| Formula | Symmetry | Functional | Result |
|---|---|---|---|
| KLaMg7As6 | P312 | r2SCAN meta-GGA | total magnetic moment per atom 0.00 μ_B/atom |
| CaNH | P4/nmm | DFT (PBE) | volume per atom 14.3 A^3/atom |